Calculated properties

## Rb2NaRhBr6, (10-10)-oriented film, about 13 Å thick (on the ordered crystal's own axes), with Tl for the outermost Rb
DFT (PBEsol) results
mean NN distance: 2.683 Å
z_max − z_min of the atomic positions: 10.43 Å
substituent–host nearest-neighbor distance in the film: 3.164 Å

## RuIrO4 (I4_1md)
DFT (PBEsol) results
DOS near EF (about ±0.4 eV): 0.483 states/eV per atom

## Zn3GeSb4 (I-42m), neutral antisite germanium on the zinc sublattice (Ge_Zn) (site 1 of 2), 32-atom cell
SCAN+rVV10 results
DOS near EF (about ±0.4 eV): 0.377 states/eV per atom

## Cs2SnBrCl3I2 (Fmm2)
DFT (PBEsol) results
V/N: 36 A^3/atom